Simulation summary

crystal, case, functional, remark, BE(Hf 4f7/2) relative to E_vac of the surface prior to adsorption (single-line experimental calibration) [eV]
"chlorinated monoclinic HfO2(-111), with 2.3 terminal Cl and 6.9 bridging Cl per nm²", "surface Hf atom (bonded to 5 O and Cl, and to F of the adsorbate; 2.8 Å below the adsorbate-free surface's top heavy atom) beside reacted HF (split into F (on Hf) and H (on Cl)), coverage 0.76 per nm²", HSE06 ΔSCF on r2SCAN+rVV10 geometries, "its lab check passed, but had no case like this; its calibration, in a metal, may not carry over; other products may be lower; less sure for a transition metal in a compound", 23.25